DFT results

Compound; Symmetry; Case; Functional; Remark; Vertical photoluminescence energy for hole capture at charge 0 [eV]
monoclinic HfO2; P21/c; interstitial Ta, net spin 0 μB at charge +1 and 1 μB at charge 0; DFT-HSE06; "the host also self-traps holes; such energies were too low in their lab check"; 3.81